| formula | space group | functional | remark | result |
|---|---|---|---|---|
| ZrMnO₃ | #161 | r²SCAN+U | - | maximum local magnetic moment 4.17 μB; Js 0.00 T; energy gain of the FM state over the most stable alternative spin configuration -28 meV per magnetic atom |
| BaO₂Cl | #115 | r2SCAN meta-GGA | the magnetic order is undecided | maximum local magnetic moment 0.32 μB; Js 0.13 T; energy gain of the FM state over the most stable alternative spin configuration 0.0 meV per magnetic atom |
| PdCoCrSrP₃ | #99 | r2SCAN meta-GGA | - | maximum local magnetic moment 2.78 μB; Js 0.00 T; abs((N_↑ − N_↓)/(N_↑ + N_↓)) at EF 0.00 %; energy gain of the FM state over the most stable alternative spin configuration -149 meV per magnetic atom |
| Cu₂Ru₅Hf | #28 | r2SCAN meta-GGA | the magnetic order is undecided | maximum local magnetic moment 0.27 μB; Js 0.01 T; abs((N_↑ − N_↓)/(N_↑ + N_↓)) at EF 2 %; energy gain of the FM state over the most stable alternative spin configuration 2 meV per magnetic atom |
| Mn₃C₂ | #63 | r2SCAN meta-GGA | - | maximum local magnetic moment 2.48 μB; Js 1.80 T; abs((N_↑ − N_↓)/(N_↑ + N_↓)) at EF 19 %; energy gain of the FM state over the most stable alternative spin configuration 21 meV per magnetic atom |
| CsCr3O8 | P-3m1 | r²SCAN+U | - | maximum local magnetic moment 2.28 μB; Js 0.00 T; energy gain of the FM state over the most stable alternative spin configuration -11.2 meV per magnetic atom |
| V₂IrO₇ | #65 | r²SCAN+rVV10 | the magnetic order is undecided | maximum local magnetic moment 0.10 μB; Js 0.01 T; abs((N_↑ − N_↓)/(N_↑ + N_↓)) at EF 60 % |
| RhFe₃O₆ | #33 | r²SCAN+U | - | maximum local magnetic moment 3.83 μB; Js 0.00 T; energy gain of the FM state over the most stable alternative spin configuration -207 meV per magnetic atom |